Crystal  Space group  System  Method  Bulk modulus [GPa]
Ta4Ga3Al  No. 25  -  GGA-PBEsol  180
LaRuIrAsP  No. 21  -  PET-MAD-S 1.6 (machine-learned potential)  113
Y6Ir4AgAu  I4/mmm  on the lattice of Y6Cu4AgAu  GGA-PBEsol  105
Au2ZnIn3  Pn-3m  on the lattice of Au2Al3Zn  GGA-PBEsol  214